Computed values

## ordered WS₀.₇₅Se₁.₂₅ in P3m1, neutral selenium-on-tungsten antisite defect (site 1 of 4), supercell of 36 atoms
PBE+D3(BJ) results
calculated occupied-unoccupied gap: 0.000 eV

## Ga₃PAsSb in P3m1, tin at the antimony position, site fraction 1/4
DFT-PBE results
remark: doubtful: the moment doesn't fit the electron count, so bands are partly filled on this k-mesh
calculated occupied-unoccupied gap: 0.000 eV

## Zn₂CdO₃ in P3m1, indium at the cadmium position, site fraction 1/4
DFT-PBE results
calculated occupied-unoccupied gap: 0.000 eV

## Al₂Ga₄As₅N in Pm, neutral vacant aluminum site (next to 1 N), supercell of 24 atoms
DFT (LDA) results
calculated occupied-unoccupied gap: 0.000 eV

## BiSbSeTe₂ in R3m
PBE+D3(BJ) results
calculated occupied-unoccupied gap: 0.160 eV

## SnAl₂ZnO₆ in P-3m1, indium at the aluminum position, site fraction 1/8
DFT-PBE results
calculated occupied-unoccupied gap: 0.000 eV

## half-Heusler NiScSb, silver at the nickel position, 25% Ag doping
DFT (LDA) results
calculated occupied-unoccupied gap: 0.000 eV

## AlIn₂P₂As in P3m1, silicon at the arsenic position, site fraction 1/4
DFT (LDA) results
calculated occupied-unoccupied gap: 0.000 eV